DFT results

monoclinic Pb₄S₂SeTe [C2], neutral S on the Te site, 32-atom cell by HSE06 hybrid DFT → calculated widest gap near the Fermi level 1.024 eV, calculated gap between filled and empty levels 1.024 eV
orthorhombic barium thiosilicate [Ama2], Si-site Sb, 1 in 4 by BLYP → calculated widest gap near the Fermi level 1.564 eV, calculated gap between filled and empty levels 0.239 eV
monoclinic cesium tetrachloromanganate(II) [C2/m], Mn-site Cu, 1 in 4 by rSCAN → calculated widest gap near the Fermi level 2.964 eV, calculated gap between filled and empty levels 0.000 eV
tetragonal Cd₃Zn₃S₄Se₂ [P4̄m2] by rev-vdW-DF2 → calculated widest gap near the Fermi level 1.013 eV, calculated gap between filled and empty levels 1.013 eV
trigonal ScInW₂O₈ [P3̄m1] by DFT-LDA → calculated widest gap near the Fermi level 2.941 eV, calculated gap between filled and empty levels 2.941 eV
monoclinic Mg₃Zn₄S₇ [Cm] by AM05+SOC → calculated widest gap near the Fermi level 2.549 eV, calculated gap between filled and empty levels 2.549 eV
cubic SrSnF₆ [Fm3̄m] by DD-RSH-CAM → calculated widest gap near the Fermi level 13.60 eV, calculated gap between filled and empty levels 13.60 eV
monoclinic HfSn₂GeO₈ [Cm] by r2SCAN meta-GGA → calculated widest gap near the Fermi level 3.116 eV, calculated gap between filled and empty levels 3.116 eV